First-principles data

HSE06 ΔSCF on r2SCAN+rVV10 geometries predicts that a surface Zr atom (bonded to 6 O, and to S of the adsorbate; 1.2 Å below the adsorbate-free surface's top heavy atom) beside reacted HexSH (split into C6H13S (on Zr) and H (on O)) on hydroxyl-covered monoclinic ZrO2(-111) with a bridging OH density of 4.5 × 10¹⁴ cm⁻² (θ = 0.75 nm⁻²) (remark: its lab check passed, but had no case like this; other products may be lower; less sure for a transition metal in a compound) has a core-level Zr 3d5/2 binding-energy shift (relative to the substrate's own line) of -0.06 eV.